DFT results

We ran GGA-PBEsol on a vanadium atom occupying a silicon lattice site in zinc-blende GeSi (modeled as ordered, net defect charge -1 e, N↑ − N↓ = 2) (remark: from a small supercell, whose images affect the defect strongly) and found that its isotropic on-site force constant of V is 11.9 eV/Å².
We ran GGA-PBEsol on V on C's site in C in Fd-3m (charge +1, V relaxed off the site) (remark: from a small supercell, whose images affect the defect strongly) and found that its V self-force constant along the softest principal axis is 24.9 eV/Å², its on-site IFC of V (intermediate axis) is 57.7 eV/Å² and its on-site spring constant k$_{max}$ of vanadium in the direction of greatest stiffness is 57.7 eV/Å².